Q: What does r²SCAN+rVV10 give for the reaction Hf* + 4 F* + Al(CH3)3(g) → HfF3(CH3)(g) + AlF(CH3)2(g) at the added Hf atom (originally bonded to 6 F) on HfF4(100) with one added HfF4 unit (in-plane supercell area: 1.52 nm2) (remark: this method missed its lab check on which materials etch)?
A: The overall reaction energy per atom removed is 2.22 eV.

Task: estimate the HSE result for N replacing O complexed with an O vacancy defect (N_O–v_O) in monoclinic IGZO [P2/m] (Ga and Zn ordered in rows, charge 0, spin 1/2, on the O site with 2 Ga and 2 Zn at a mean 1.99 Å and the O site with 2 Ga and 2 Zn at a mean 2.03 Å, about C1 symmetry, nucleus: In with 6 O at 2.14 to 2.22 Å, 3.6 Å from the atom with the most spin) (remark: this charge is never the stable one).
Answer: site spin magnetisation (Voronoi-cell integration) 0.004 electrons, s-orbital spin population in the atom's PAW sphere 0.002 electrons, PAW-sphere p spin population of the atom 0.001 electrons and d contribution to the site's PAW-sphere spin magnetisation 0.001 electrons